First-principles data

With rev-vdW-DF2, we obtain for an ordered monolayer of the amine C12H27N (R-NH2 → RNH2*, R = dodecyl) on clean monoclinic HfO<sub>2</sub>(-111) (remark: not checked against measurements; a small difference, which magnifies errors) a reaction energy per additional molecule as coverage goes from 2.29 to 4.58 nm⁻² (negative if favourable) of -1.5 eV.

Calculations on one In atom on free-standing monolayer h-BN with a divacancy (where it lands) with r2SCAN+rVV10 (remark: this method missed its lab check) yield a normal distance to the central plane of the 2D layer of 1.25 Å.

Calculations on a Zn atom (bonded to 4 O; 3.40 Å from the defect) at interstitial H (charge -1; as H on metal; nearest metals Zn at 1.6 Å, Zn at 1.9 Å, In at 2.5 Å, Zn at 2.7 Å and In at 2.8 Å) in a-InGaZnO<sub>4</sub> (cooling rate 3 K/ps) with HSE06 on r2SCAN geometries (remark: such values missed their lab check; a learned potential made the glass; usually not the lowest form at this charge; includes a lasting rearrangement of the glass) yield a ⁶⁷Zn NMR quadrupolar coupling parameter C_Q of -23.9 MHz.

Calculations on an adatom of Mo on free-standing monolayer 2H-MoSe2 with r2SCAN+rVV10 (remark: the same atoms are lower as another defect; such values missed their lab check) yield a (0/+1) thermodynamic transition level above the valence band edge of 0.81 eV, a (0/+1) thermodynamic transition level below the conduction band edge of 0.76 eV, a CTL (+1/0) w.r.t. vacuum of -4.77 eV, a (−1/0) thermodynamic transition level above the valence band edge of 1.38 eV, a (−1/0) thermodynamic transition level below the conduction band edge of 0.19 eV and a CTL (0/-1) w.r.t. vacuum of -4.20 eV.

With LAK on r2SCAN geometries, we obtain for an O atom (bonded to 3 In and 1 Zn; 2.98 Å from the defect) at an O vacancy holding one H (charge +1; as H on metal; the missing O was bonded to 2 In, 1 Ga and 1 Zn; nearest metals In at 2.0 Å, In at 2.2 Å, Zn at 2.5 Å, Ga at 2.8 Å and Zn at 3.6 Å) in amorphous oxide with a metal composition of In:Ga:Zn = 5:1:3 (remark: such values missed their lab check; a learned potential made the glass; the structure isn't a minimum in HSE06; the sign means little, as η is near 1) a NQCC C_Q for ¹⁷O of 1.27 MHz.

With rev-vdW-DF2, we obtain for the reaction Rh(acac)(CO)2* + H* → Rh(CO)2* + Hacac* on Rh(211) (Hacac: acetylacetone (enol), acac: acetylacetonate) a breaking Rh-O bond distance at the TS of 2.54 Å, a TS O···H distance (bond formation) of 1.38 Å, an absolute value of the transition-state imaginary frequency, frozen slab of 693 cm⁻¹, a Q<sub>ads</sub>^TS (Bader, net) of -0.47 e and a ZPE difference between transition state and initial state of -0.06 eV.

Calculations on polar o-ZrO<sub>2</sub> with 3.12% of the cations replaced by Zn and 1.56% of the O sites left vacant as compensation ((111) film, +2% biaxial strain, one Zr<sub>31</sub>ZnO<sub>63</sub> SQS) with DFT-r2SCAN (remark: not checked against measurements) yield a lattice parameter a of 5.338 Å, a lattice constant b of 5.111 Å and a unit-cell dimension along the c axis of 5.135 Å.

Calculations on BC on Al-terminated Al<sub>3</sub>Ta(110) with rev-vdW-DF2 (remark: this method missed its lab check) yield an energy of formation from BH<sub>3</sub>(g), CH<sub>4</sub>(g) and H<sub>2</sub>(g) of 1.50 eV.

With HSE06 on r2SCAN geometries, we obtain for an In atom (bonded to 6 O at 2.09 to 2.33 Å) in amorphous oxide with a metal composition of In:Ga:Zn = 2:2:1 (pristine structure from quench run 3) (remark: such values missed their lab check, which had only other elements; a learned potential made the glass) an indium-115 quadrupolar coupling C_Q of -158 MHz.

Calculations on In2O3 (Ia-3) with Cl on 2.08% of the O sites (9.5×10²⁰ cm⁻³) (periodic array of neutral dopants, at the undoped r2SCAN lattice, no spin-orbit coupling) with TASK on r2SCAN geometries (remark: not checked against measurements) yield a free-electron density normalized to the dopant density (n/N<sub>dop</sub>) of 1.

Calculations on titanium on a gold site at a coherent twin boundary (CTB) on (111) in gold (Fm-3m, no. 225) with PBEsol on r2SCAN geometries (remark: not checked against measurements) yield a segregation energy at the site closest to the fault plane (negative = bound) of 0.071 eV and a minimum segregation energy among sites near the fault, negative if attractive of 0.018 eV.

Calculations on the Hf precursor TDMAH adsorbed on a bare (111)-oriented Ir substrate (associative (non-dissociative) adsorption at 0.98 nm⁻²) with rev-vdW-DF2 (remark: the same calculation in r2SCAN+rVV10 missed its lab check) yield a binding energy to the surface (negative if bound) of -3.41 eV.